Formula	System	Theory	Remark	Core-level Co 2p3/2 binding-energy shift (relative to the substrate's own line) [eV]	Initial-state part of the Co 2p3/2 shift (relative to the substrate's own line) [eV]	Final-state (screening) part of the Co 2p3/2 shift (relative to the substrate's own line) [eV]
clean (0001) surface of cobalt	surface Co atom (bonded to 9 Co, and to 2 C of the adsorbate; 0.1 Å above the adsorbate-free surface's top heavy atom; one of 2 alike) beside reacted PhSH (split into C6H5S (on Co) and H (on Co)), coverage 1.19 per nm²	r2SCAN ΔSCF on r2SCAN+rVV10 geometries	its lab check passed, but had no case like this; other products may be lower; about the mean of a spin-split line	-0.05	-0.09	0.04